Computed values

crystal & symmetry & method & result \\
\hline
ordered K$_{0.5}$Li$_{0.5}$BiO$_3$ & R3 & DFT (r2SCAN) & density 5.46 g/cm³; energy above competing phases 29 meV/atom; cohesive energy 3.69 eV/atom \\
SrIF & P4/nmm & DFT (r2SCAN) & electronic permittivity by r2SCAN 3.23 \\